Computed values

## ZrTi₆Sb₆ in P6/mmm, no. 191, Mg incorporated on the Ti sublattice, 1 in every 12 substituted
PET-OMat-S (machine-learned potential) results
substitution energy: 1.12 eV

## MnV₂Co₆Ge₃ in Immm, no. 71
SevenNet-0 (machine-learned potential) results
remark: doubtful: the reference from which the result counts may be unsound
energy of mixing from MnCo2Ge and VCo2Ge in the Fm-3m structure: 1.139 meV/atom

## (010) CuInSTe surface in Cc, no. 9, 8.2 Å thick film
HSE06 results
ionization energy: 5.59 eV

## SrAuO₂ in C2/m, no. 12, P incorporated on the O sublattice (4-fold site), 1 in every 12 substituted
PBEsol+SOC results
net spin moment of the cell: 0.984 μB
largest spin moment on one atom: 0.269 μB
largest orbital moment on one atom, in size: 0.017 μB

## KIrF6, (11-20) film, about 8 Å thick (on the ordered crystal's own axes), with Br for the outermost F
r2SCAN results
remark: doubtful: the cells may be in different spin or electronic states, so their differences needn't come from the stated change
theoretical smallest direct gap: 0.404 eV

## ScZrIn in P63/mmc, (10-10) surface, 8.6 Å film
HSEsol+SOC results
remark: doubtful: it includes the strain energy of another functional's geometry
surface energy: 1.56 J/m²

## Ca2Ir2In in P4/mbm, (100) surface, 6.9 Å film
LDA results
work function: 2.49 eV

## Rh2Ni2AsP in P4mm, Pt substituting for Rh (next to 1 P), 1 in 8
r2SCAN results
density of states within about 0.4 eV of the Fermi level: 0.264 states/eV per atom

## ScCuSnSe2Te in Cmcm, Tl substituting for Sn, 1 in 6
PET-OMAD-S (machine-learned potential) results
substitution energy: -0.13 eV

## ordered WS₁.₅Te₀.₅ in P2/m, no. 10, neutral Te on the W site (next to 5 S and 1 Te), relative to the pure elements, supercell of 24 atoms
HSE06+D3(BJ) results
remark: doubtful: it includes the strain energy of another functional's geometry
formation energy: 5.58 eV

## SiO₂ (silica) in C2/m, no. 12, C incorporated on the O sublattice (site 8 of 8), 1 in every 24 substituted
SCAN+rVV10 results
remark: doubtful: it includes the strain energy of another functional's geometry
substitution energy: 8.15 eV

## (112̄0) rhombohedral ScCuO₂ surface, 4.8 Å thick film
PBEsol results
surface energy: 1.21 J/m²

## (110) Zr₅Zn surface in P4/mmm, no. 123, 6.7 Å thick film
HSE06 results
density of states within about 0.2 eV of the Fermi level: 1.144 states/eV per atom

## CrCo₃ in P4/mmm, no. 123
PBEsol+DMFT results
largest lasting moment of a d shell in the paramagnet: 0.731 μB
largest instantaneous moment of a d shell: 2.094 μB

## (100) SrY₄Se₅ surface in C2/m, no. 12, 11.8 Å thick film
r2SCAN results
density of states within about 0.2 eV of the Fermi level: 0.409 states/eV per atom

## CoPtCu in P4mm
PBEsol results
elastic constant C13: 198.4 GPa
elastic constant C33: 250.4 GPa
elastic constant C44: 118.2 GPa
largest spin moment on one atom: 1.808 μB
Poisson's ratio (Hill average): 0.338
longitudinal speed of sound in a polycrystal: 4.854 km/s

## CaF₂ (calcium fluoride) in Fm3̄m, no. 225, (311) slab, 16.3 Å thick film
HSE06 results
theoretical band gap: 7.61 eV
experimental value: bulk CaF2 (Fm-3m): band gap = 12.0 eV (approximate value)

## (112̄0) PdAuSnBi surface in P3m1, no. 156, 8.6 Å thick film
BLYP results
work function: 3.91 eV

## La₂BiO₂ in I4/mmm, no. 139, Sc incorporated on the La sublattice, 1 in every 10 substituted
HSE06 results
density of states within about 0.4 eV of the Fermi level: 0.146 states/eV per atom

## (010) RbGeF₂Cl surface in P2₁/m, no. 11, 18.0 Å thick film
optB88-vdW results
remark: doubtful: it includes the strain energy of another functional's geometry
surface energy: 0.27 J/m²

## ZrInSn₂ in P4/mmm, no. 123
PBEsol results
remark: without LO-TO splitting
highest zone-center phonon: 164 cm⁻¹

## (112̄0) V₂CS surface in R3̄m, no. 166, 9.1 Å thick film
LDA results
work function: 4.29 eV

## FrNiBr₃ in P6₃/mmc, no. 194
r2SCAN results
lattice constant a: 7.684 Å
lattice constant c: 6.288 Å

## BaZn₂Si₂ in I4/mmm, no. 139, neutral Ba vacancy, relative to the pure elements, supercell of 25 atoms
r2SCAN results
formation energy: 3.29 eV